Computed values

Q: What does r2SCAN + transition-state theory give for interstitial hydrogen in amorphous indium magnesium oxide (In:Mg = 5:1) (145-atom sample no. 5) (remark: a learned potential made the glass; not checked against measurements)?
A: The isotope ratio of diffusion coefficients D_H/D_D at T = 100 °C is 1.1, the isotope ratio of diffusion coefficients D_H/D_D at T = 200 °C is 1.1, the isotope ratio of diffusion coefficients D_H/D_D at T = 300 °C is 1.3 and the isotope ratio of diffusion coefficients D_H/D_D at T = 400 °C is 1.3.

Q: What does r2SCAN + transition-state theory give for interstitial hydrogen in amorphous indium zinc oxide (In:Zn = 2:1) (168-atom sample no. 4) (remark: a learned potential made the glass; not checked against measurements)?
A: The isotope ratio of diffusion coefficients D_H/D_D at T = 100 °C is 3.6, the isotope ratio of diffusion coefficients D_H/D_D at T = 200 °C is 2.5 and the isotope ratio of diffusion coefficients D_H/D_D at T = 300 °C is 2.0.

Task: estimate the r2SCAN + transition-state theory result for interstitial hydrogen in amorphous indium tungsten oxide (In:W = 5:1) (165-atom sample no. 1) (remark: a learned potential made the glass; not checked against measurements).
Answer: isotope ratio of diffusion coefficients D_H/D_D at T = 100 °C 1.5, isotope ratio of diffusion coefficients D_H/D_D at T = 200 °C 1.5, isotope ratio of diffusion coefficients D_H/D_D at T = 300 °C 1.5 and isotope ratio of diffusion coefficients D_H/D_D at T = 400 °C 1.5